{"compound": "V3Pd7", "space_group": "C2/m", "system": "AFM, alternating (010) planes", "method": "TASK", "average DOS within approximately ±0.4 eV of the Fermi level [states/eV per atom]": 1.019, "maximum atom-resolved spin moment [μB]": 2.352}
{"compound": "Au2In2Bi", "space_group": "P3m1", "method": "DFT (PBEsol)", "average DOS within approximately ±0.2 eV of the Fermi level [states/eV per atom]": 0.429}
{"compound": "hcp Ta", "space_group": "P63/mmc", "method": "DFT (LDA)", "average DOS within approximately ±0.2 eV of the Fermi level [states/eV per atom]": 1.221, "mean magnitude of the group velocity on the Fermi surface [10⁵ m/s]": 5.149, "E − E(Pm-3n) [meV/atom]": 244.2}
{"compound": "Zr5TaSi4", "space_group": "P4/m", "system": "ε_biax = +2.4% in the (001) plane", "method": "DFT (r2SCAN)", "strain component in the direction normal to (001) [%]": -2.277}